C6 Nb3 V2 W1 in Pm, No. 6, neutral vacancy on the C sublattice (v_C) (site 5 of 6), 24-atom simulation cell; PBEsol; density of states within about 0.4 eV of the Fermi level: 0.415 states/eV per atom
Hf2 S8 V1 Zr1 in P2/m, No. 10, N replacing S (N_S) (next to 2 Hf and 1 V), site fraction 1/16; HSE06+D3(BJ); density of states within about 0.4 eV of the Fermi level: 0.007 states/eV per atom; net spin moment of the cell: 1 μB; largest spin moment on one atom: 1.077 μB
Sc5SiS4 in I4/m; HSE06; density of states within about 0.4 eV of the Fermi level: 0.339 states/eV per atom
Mo3 S5 Se5 Ti2 in Cm, No. 8; r2SCAN+rVV10; density of states within about 0.4 eV of the Fermi level: 0.368 states/eV per atom